* Se2S in P21, T/K = 300: r2SCAN+rVV10 median heat-carrier MFP 10 nm, median group velocity of heat-carrying phonons 1.6 km/s, median relaxation time of heat-carrying phonons 5.2 ps